First-principles data

formula & symmetry & case & method & formation energy from the elements [eV/atom] \\
\hline
tetragonal TiLi$_4$S$_4$ & I$\bar{4}$2m, tetragonal & - & DFT-r2SCAN & -1.50 \\
tetragonal Li$_7$P$_5$ & I$\bar{4}$2m, tetragonal & - & DFT-r2SCAN & -0.65 \\
orthorhombic AuY & Cmcm, orthorhombic & - & DFT-r2SCAN & -0.96 \\
CoAu2Ga6 & Immm & - & DFT-r2SCAN & -0.21 \\
triclinic VFe$_3$O$_6$ & P$\bar{1}$, triclinic & - & DFT-PBEsol & -1.56 \\
CaAgI3 & R-3m & - & r2SCAN+rVV10 & -1.22 \\
orthorhombic barium vanadium trisulfide (BaVS$_3$) & Cmc2$_1$, orthorhombic & - & r2SCAN+rVV10 & -1.69 \\
tetragonal Pt$_5$Si$_2$ & I4/mmm, tetragonal & - & DFT-r2SCAN & -0.65 \\
rhombohedral CuScGe & R3m, rhombohedral & ISPIN = 1 & DFT-r2SCAN & -0.60 \\
Sn2(BF4)F3 & P1 & - & r2SCAN+rVV10 & -2.72 \\
CaTaO2N & Pna21 & - & r2SCAN+rVV10 & -2.73 \\
tetragonal CoLaSi & P4/nmm, tetragonal & - & r2SCAN+rVV10 & -0.65 \\
La2PdCuGe6 & P4mm & - & DFT-r2SCAN & -0.58 \\
trigonal HfMnN$_2$ & P3m1, trigonal & - & DFT-r2SCAN & -1.33 \\
HfFe4Ge2 & Pnnm & - & DFT-r2SCAN & -0.21 \\
trigonal PdFeNaF$_6$ & P312, trigonal & - & r2SCAN+U & -2.31 \\
tetragonal Cr$_2$Sr$_2$CsF$_{11}$ & I4/mmm, tetragonal & - & r2SCAN+U & -3.53 \\
Rb2CuFe(CN)6 & I4/mmm & - & DFT-r2SCAN & -0.06 \\
tetragonal MoV$_4$C$_5$ & I4/m, tetragonal & - & DFT-r2SCAN & -0.40 \\
GdLuAsS & R3m & - & DFT-r2SCAN & -1.97 \\
rhombohedral SmSI & R$\bar{3}$m, rhombohedral & - & rev-vdW-DF2 & -1.86 \\
orthorhombic ZnIrGe & Pnma, orthorhombic & - & DFT-r2SCAN & -0.21 \\
tetragonal V$_2$KCsS$_4$ & I$\bar{4}$, tetragonal & - & DFT-PBE & -1.00 \\
orthorhombic BeLi$_4$O$_3$ & Cccm, orthorhombic & - & DFT-r2SCAN & -2.17 \\
LaBiO2Cl2 & P21/m & - & r2SCANh & -2.49 \\
CaCdZn & P-6m2 & - & DFT-r2SCAN & -0.31 \\
tetragonal GaMn$_2$CuTe$_4$ & I$\bar{4}$2m, tetragonal & - & r2SCAN+rVV10 & -0.41 \\
hexagonal AlIrU & P$\bar{6}$2m, hexagonal & - & DFT-r2SCAN & -0.81 \\
orthorhombic KAs$_2$F$_7$ & Imm2, orthorhombic & - & r2SCAN+rVV10 & -2.48 \\
Sr3NiRu2O9 & C2/c & - & DFT-r2SCAN & -2.07 \\
CeMn3Rh3As4 & P-6m2 & - & DFT-r2SCAN & -0.70 \\
TlSbO2 & C2/c & - & HSE06+D3 & -1.05 \\